{"formula": "C7H5FeNO5", "sg": "P21/c", "xc": "r²SCAN+rVV10", "effective density of valence states at 300 K [per cm³]": 7.6e+20, "distance to the next valence band of its spin [eV]": 0.00, "distance to the valence top of the other spin [eV]": 1.37}